- AlGaSeS [Pm]: rVV10 harmonic average of the effective mass of holes over crystal directions 0.335 m_e, isotropic shear modulus μ (Hill approximation) 17.67 GPa, VRH Young's modulus 44.97 GPa, ω_max(Γ) of the simulation cell 408.3 cm-1, ΔH_mix relative to Ga2SeS (P2/m) and Al2SeS (P2/m) -22.97 meV/atom, isotropic Poisson ratio (VRH) 0.272
- ordered Mg0.6Zn0.4Se [R-3m]: PBEsol+U harmonic average of the effective mass of holes over crystal directions 0.546 m_e
- TiNiCo4 [F-43m]: MACE-MPA-0 (machine-learned potential) average volume per atom 12.0 Å³ per atom
- Li3TaS3Te [R3m]: DSH computed Eg 4.71 eV
- CoRh2Pd [I-4m2]: LDA (remark: doubtful: it includes the strain energy of another functional's geometry) formation energy 0.17 eV atom⁻¹
- ZrTaFeAl3 [R3m]: LDA N(E) within ~0.2 eV of EF 0.917 states/eV per atom, spin polarization P close to the Fermi level -9.07 %, largest single-site spin moment (m_max) 1.221 μB
- TiZrS3Se [Cm]: HSE06+D3(BJ) computed direct band gap 0.776 eV, harmonic average of the effective mass of holes over crystal directions 0.337 m_e
- titanium ditelluride [P6_3mc], (0001) biaxial strain, ε = +1.5%: rVV10 N(E) within ~0.2 eV of EF 0.544 states/eV per atom, strain-induced change in total energy 3.264 meV/atom, average in-plane normal stress (+ tensile, − compressive) 1.114 GPa
- Hf3TaAs [Pm-3m]: r2SCAN (remark: without LO-TO splitting) highest-frequency Γ mode without LO–TO splitting 382 cm-1
- SrCa4CdSe6 [C2/m]: mBEEF computed Eg 2.64 eV
- ordered Ga0.5Al0.5As [P3m1], (0001)-plane biaxial strain: +1.5%, cell clamped out of plane: PET-MAD-S 1.6 (machine-learned potential) strain-induced change in total energy 5.300 meV/atom, average in-plane normal stress (+ tensile, − compressive) 2.396 GPa
- Fe4Ni5 [I4/mmm]: EAM (force field) elastic modulus C44 107.9 GPa, isotropic Poisson ratio (VRH) 0.324, isotropic aggregate VP 5.101 km/s, aggregate shear-wave velocity VS 2.604 km/s, elastic Debye temperature θD 387.7 K